Calculated properties

formula, space group, system, theory, remark, diffusion barrier along [010] without ZPE correction [eV], migration energy E_m along [010] including r2SCAN ZPE [eV]
rhodium silicide (RhSi), No. 62, "interstitial Br diffusion, stable configuration: substitutional Br on the Si sublattice plus the ejected Si atom", RPBE on rescaled r2SCAN geometries, "not checked against measurements; the lowest interstitial has a host atom off its site, which may take a high barrier to reach; the small cell strains the interstitial, raising its energy; the small cell strains the saddle, raising its energy; a lower path may have been missed", 1.80, 1.79